DFT results

crystal	symmetry	case	method	calculated energy band gap [eV]
HfS4Sn	#164	biaxially strained by +1.6% in the (0001) plane	GW (G0W0 from PBE)	1.79